{"compound": "La2Rh3Sb2", "space_group": "I2_13, cubic", "method": "r²SCAN", "unscreened plasma energy of free electrons [eV]": 1.51, "lowest plasmon [eV]": 12.41, "sunlight absorbed by an opaque piece [%]": 50, "daylight through a 10 nm film [%]": 33, "mean interband ε2 from 800 to 2500 nm": 31}
{"compound": "Dy3CuSnSe7", "space_group": "P63", "method": "r²SCAN", "electron mass (in the ab plane) [m_e]": 0.92, "electron mass (along c) [m_e]": 0.28}
{"compound": "BiSbSe3", "space_group": "Pnma, orthorhombic", "method": "r2SCAN + SOC", "valence spin splitting [meV]": 0.00, "valence spin splitting coefficient α [eV Å]": 0.00, "conduction spin splitting [meV]": 0.00, "conduction spin splitting coefficient α [eV Å]": 0.00}
{"compound": "Cu2MnTi3Se8", "space_group": "R-3m, rhombohedral", "method": "r²SCAN", "quadrupole coupling size (Mn) [MHz]": 0.972, "highest NQR line (Mn) [MHz]": 0.291, "field gradient Vzz (Ti) [×10²¹ V/m²]": 1.88, "field gradient's asymmetry (Ti)": 0.31, "quadrupole coupling size (Ti) [MHz]": 11.2, "highest NQR line (Ti) [MHz]": 2.38}
{"compound": "Y2VO4(AsO4)", "space_group": "I-4m2, tetragonal", "method": "r²SCAN", "distance to the next valence band [eV]": 0.05}
{"compound": "CaIn4", "space_group": "Imma", "method": "r²SCAN", "mean Bader basin volume (Ca) [Å³]": 15.1, "mean Bader basin volume (In) [Å³]": 28.8}
{"compound": "Ag6Au5Zn", "space_group": "C2/m, monoclinic", "method": "r²SCAN", "calculated band gap with spin-orbit coupling [eV]": 0.00}
{"compound": "Ni4CuZn3", "space_group": "R-3m", "method": "r²SCAN", "permittivity at 633 nm (ε1)": -8.9, "permittivity at 633 nm (ε2)": 15}
{"compound": "Ba2LaInSe5", "space_group": "Cmc2_1, orthorhombic", "method": "r2SCAN+rVV10 shifted to the HSE06 gap", "refractive index at 589 nm (along a)": 2.81, "refractive index at 589 nm (along b)": 2.65, "refractive index at 589 nm (along c)": 2.80}
{"compound": "Pt3AuZn2", "space_group": "P4/mmm, tetragonal", "method": "r²SCAN", "permittivity at 633 nm (ε1)": -6.9, "permittivity at 633 nm (ε2)": 20}
{"compound": "Hf3CoAl3Si2", "space_group": "P-62m, hexagonal", "method": "r²SCAN", "log moment slope with log volume": 1.75, "hydrostatic bulk modulus [GPa]": 143}
{"compound": "Sc3RhZn3Ge2", "space_group": "P-62m", "method": "r²SCAN", "remark": "metallic, and in good metals electrons carry most of the heat", "bulk over shear modulus": 1.94, "longitudinal sound speed [km/s]": 5.36, "transverse sound speed [km/s]": 2.96, "mean sound speed [km/s]": 3.30, "Debye temperature [K]": 382, "minimum lattice thermal conductivity [W/(m K)]": 0.95}